Calculated properties

With a mean-field microkinetic model on r2SCAN+rVV10//rev-vdW-DF2 (worse than guessing on published processes), we obtain for the MoO2(acac)2/O2 thermal ALD process for Mo on Mo(111) (doses: 10 Pa for 2 s then 100 Pa for 10 s, with 5 s purges, acac: acetylacetonate) (remark: this model missed its lab check; the precursor already loosens a ligand as it lands; the model has no sink for the precursor's carbon, so any that stays limits growth; saturation is unsure, as dense layers rebuild the surface; no growth of Mo, with solid C favoured; that may be false, as this functional puts deposition too far uphill) a net Mo growth per cycle (200 °C) of 0.00 atoms/nm², a net Mo growth per cycle (300 °C) of 0.00 atoms/nm² and a net Mo growth per cycle (400 °C) of 0.00 atoms/nm².

Calculations on thermal ALD MoSi2 (substrate: hexagonal MoSi2(10-11), termination: Si, pulse order: MoCl4, SiH4) (doses: 10 Pa for 2 s then 100 Pa for 10 s, with 5 s purges) with a mean-field microkinetic model on optB88-vdW//rev-vdW-DF2 (worse than guessing on published processes) (remark: this model missed its lab check; some by-products' volatility is assumed; saturation is unsure, as dense layers rebuild the surface; self-limited growth; the amount may depend on the film's assumed reach) yield a net Mo growth per cycle (300 °C) of 14 atoms/nm², a net Si growth per cycle (300 °C) of 29 atoms/nm², a net Mo growth per cycle (400 °C) of 16 atoms/nm² and a net Si growth per cycle (400 °C) of 31 atoms/nm².